Simulation summary

* NaCoNi2O6 (space group C2/m), N substituting for O (site 1 of 2), 1 in 30: DFT (PBEsol) net spin magnetization integrated over the cell 1 μB, maximum atom-resolved spin moment 0.374 μB
* Na2MnTeO6 (space group R3), Fe substituting for Mn, 1 in 4: EV93 net spin magnetization integrated over the cell 10.99 μB, maximum atom-resolved spin moment 2.776 μB
* MgZnS$_{2}$ (space group P$\bar{4}$m2, #115), Cu atom occupying a Mg lattice site, sublattice concentration 1/8: r2SCAN+D3(BJ)-ATM net spin magnetization integrated over the cell 1 μB, maximum atom-resolved spin moment 0.391 μB
* Zn7S3Se4 (space group R3m), Bi substituting for Se (site 2 of 4), 1 in 12: DFT (r2SCAN) (remark: doubtful: the moment doesn't fit the electron count, so bands are partly filled on this k-mesh) net spin magnetization integrated over the cell 0.556 μB, maximum atom-resolved spin moment 0.124 μB